Computed values

Ba2SnTiO6 [P4/mmm], +3% biaxial strain in the (001) plane by PBE → unit-cell parameter a 5.977 Å, c lattice constant 4.047 Å, density 6.170 g/cc, average nearest-neighbour interatomic distance 2.216 Å, shortest Ti–X distance (X in the first shell) 2.024 Å, first-shell Ti bond distance (max.) 2.054 Å
Li4AuInSn2 [R-3m] by PBE → unit-cell parameter a 4.697 Å, c lattice constant 23.05 Å, density 6.528 g/cc, average nearest-neighbour interatomic distance 2.795 Å
NiFe [C2/m] by PBEsol → unit-cell parameter a 8.198 Å, b-axis lattice constant 2.477 Å, c lattice constant 4.323 Å, density 8.802 g/cc, average nearest-neighbour interatomic distance 2.425 Å, interaxial angle β in the conventional cell 100.1 deg; vs experiment: NiFe (tetrataenite, P4/mmm): density 8.28 g/cm³
ordered Hf0.4Zr0.6N [C2/m], -2.4% biaxial strain in the (010) plane by PBEsol → unit-cell parameter a 10.36 Å, b-axis lattice constant 3.261 Å, c lattice constant 7.663 Å, density 10.33 g/cc, average nearest-neighbour interatomic distance 2.197 Å, shortest Hf–X distance (X in the first shell) 2.168 Å
DyFeCo4 [P-6m2], +0.5% biaxial strain in the (0001) plane by PBEsol → unit-cell parameter a 4.847 Å, c lattice constant 3.898 Å, density 9.508 g/cc, average nearest-neighbour interatomic distance 2.463 Å, shortest Co–X distance (X in the first shell) 2.394 Å, first-shell Co bond distance (max.) 2.440 Å
bismuth manganite (BiMnO3) [P4mm], at 6 GPa by PBEsol → unit-cell parameter a 3.819 Å, c lattice constant 3.893 Å, density 9.120 g/cc, average nearest-neighbour interatomic distance 2.001 Å, Mn-site bond length averaged over the 5 nearest neighbours 1.913 Å; vs experiment: BiMnO3 (perovskite) at ambient pressure: density 8.43 g/cm³ (from unit-cell volume)
Na3As-type Rb3As [P63/mmc] by PBE → unit-cell parameter a 6.174 Å, c lattice constant 10.89 Å, density 3.062 g/cc, average nearest-neighbour interatomic distance 3.569 Å, shortest Rb–X distance (X in the first shell) 3.565 Å, first-shell Rb bond distance (max.) 4.025 Å; vs experiment: a = 6.052, c = 10.73 Å (Na3As type)
PbHgSeTe [R3m], at 1.5 GPa by r2SCAN → unit-cell parameter a 4.333 Å, c lattice constant 20.74 Å, density 9.073 g/cc, average nearest-neighbour interatomic distance 2.983 Å, shortest Hg–X distance (X in the first shell) 2.970 Å, first-shell Hg bond distance (max.) 2.985 Å